Simulation summary

| compound | space group | method | c44 [GPa] | Voigt-Reuss-Hill Poisson ratio ν_VRH |
|---|---|---|---|---|
| Bi₄Sb₂S₃ | P-3m1 | PET-MAD-S 1.6+D3(BJ) (machine-learned potential) | 30.05 | 0.294 |